Simulation summary

Q: What does r2SCAN+rVV10 give for orthorhombic NaPaSe₂S (Cmcm)?
A: The mh* along c is 0.50 m0, the hole effective mass along [010] is 2.1 m0 and the effective mass of holes in the a direction is 2.7 m0.